{"formula": "Au3SO4F", "sg": "P-43m", "xc": "SevenNet-l3i5 (machine-learned potential)", "atomic volume [Å³/atom]": 15}